We ran r²SCAN+rVV10 on the (001) surface plane of PaO(BO₃) (Pmma, no. 51) and found that its surface formation energy is 1.08 J/m². We ran r2SCAN meta-GGA on the Cu₂VO₄(102) surface (I4₁/amd, no. 141) (remark: perhaps lowered by a distortion) and found that its surface formation energy is 0.69 J/m². We ran r²SCAN+rVV10 on the SrY₂Te₄(100) surface (I-42d, no. 122) (remark: perhaps lowered by a distortion) and found that its surface formation energy is 0.55 J/m². When the (110) surface of Cu11Au7Si2 (C2/m) is calculated with r2SCAN meta-GGA, the surface formation energy is 1.33 J/m². When the (111) surface of Ti2TaO2N (Amm2) is calculated with r2SCAN meta-GGA, the surface formation energy is 2.08 J/m². When the Ta₂Co₂GeSi(20-1) surface (P2₁/m, no. 11) (no spin) is calculated with r2SCAN meta-GGA, the surface formation energy is 2.76 J/m². We ran r2SCAN meta-GGA on the RbTiO(OH)₃(10-11) surface (R-3, no. 148) and found that its surface formation energy is 0.24 J/m². We ran r2SCAN meta-GGA on the HgAl₂S₄(101) surface (I-4, no. 82) (remark: may be polar) and found that its surface formation energy is 0.52 J/m². When the Sc₂CrZrGe₄Se₁₂(110) surface (C2, no. 5) is calculated with r²SCAN+rVV10, the surface formation energy is 0.40 J/m². When the (010) surface of Na2HgCd2Te4 (C2/c) is calculated with r2SCAN meta-GGA, the surface formation energy is 0.25 J/m². When the Cs₈PdI₆(211) surface (Pm-3m, no. 221) is calculated with r²SCAN+rVV10, the surface formation energy is 0.22 J/m². We ran r²SCAN+rVV10 on the TaNbO₅(001) surface (Pmc2₁, no. 26) and found that its surface formation energy is 0.92 J/m².